Calculated properties

β-Si3N4 / GGA-PBE / ΔE relative to P31c: -0.52 meV atom⁻¹